Calculated properties

r²SCAN+rVV10 run on antipolar orthorhombic (Pbca) HfO2 with Be on 3.12% of the cation sites and compensating vacancies on 1.56% of the O sites, stress-free, one quasi-random Hf31BeO63 cell (remark: not checked against measurements) finished: energy referenced to the polar Pca21 structure = -12.4 meV per formula unit